Calculated properties

- gaseous AsO2(OH)⁻, doublet, anion of: hydroxodioxoarsenic: ωB97X-D3(BJ) shortest distance from the central arsenic atom to a ligand oxygen atom 1.656 angstrom, longest As(center)–O(ligand) distance 1.833 angstrom, smallest O–As–O bond angle 102 deg, maximum O-As-O angle 122 deg